Computed values

Q: What does rev-vdW-DF2//r²SCAN+rVV10 give for the reaction C11H19O2* + H2O → Hthd + OH* at a full inhibitor layer of 2,2,6,6-tetramethyl-3,5-heptanedione (enol) (bound by Hthd + OH* → C11H19O2* + H2O; 1.7 per nm²) on amorphous HfO₂ surface bearing 6.7 OH groups per nm² (1.19 nm² of surface per supercell) (remark: r2SCAN+rVV10 missed its lab check on layers' densities and losses; crowded by its periodic images; one patch of a glass that a learned potential made)?
A: The activation barrier (from the adsorbed state) is 1.82 eV and the transition-state energy (relative to the separated reactants) is 0.81 eV.

Q: What does rev-vdW-DF2//r²SCAN+rVV10 give for the reaction Mo(cht)(CO)3 → Mo(cht)(CO)2* + CO* (Mo(cht)(CO)3 = tricarbonyl(cycloheptatriene)molybdenum) at a full inhibitor layer of pyridine (bound by pyridine → C5H4N* + ½ H2; 4.5 per nm²) on bare TiN(100) (1.78 nm² cell) (remark: not checked against measurements; from a constrained structure, not a true saddle; its electronic state is in doubt)?
A: The activation barrier (from the adsorbed state) is 7.06 eV.

Task: estimate the transition-state theory on r²SCAN+rVV10 result for MoCl5 adsorbed on a full inhibitor layer of butanethiol (bound by BuSH → C4H9S* + ½ H2; 7.0 per nm²), less one molecule per cell, on bare Rh(111) (0.99 nm² cell) (remark: not checked against measurements; each molecule is taken to wait as the bound ion; r2SCAN+rVV10's magnetism here may be an artefact; the adsorbed precursor is ionized, so this holds only at about one per cell; the reference layer relaxed to a lower form; with estimated vibrations).
Answer: Arrhenius activation energy of molecular desorption (400 °C) 1.26 eV, log10 of the prefactor of molecular desorption in s⁻¹ (400 °C) 16.8, log10 of the rate constant of molecular desorption in s⁻¹ (250 °C) 4.7, log10 of the rate constant of molecular desorption in s⁻¹ (400 °C) 7.5 and log10 of the rate constant of molecular desorption in s⁻¹ (550 °C) 9.1

Q: What does HSE06-D3(BJ)//r²SCAN+rVV10 give for the reaction MoF6 → MoF5* + F* at a full inhibitor layer of ethanol (bound by EtOH + OH* → C2H5O* + H2O; 5.4 per nm²), less one molecule per cell, on amorphous Al₂O₃ surface bearing 7.2 OH groups per nm² (1.11 nm² of surface per supercell) (remark: not checked against measurements; one patch of a glass that a learned potential made; the inhibitors move aside, over an unknown barrier; the slab has a lower form)?
A: The shift of the transition-state energy by the inhibitor (inhibited less uninhibited surface, each at its best site) is 1.69 eV.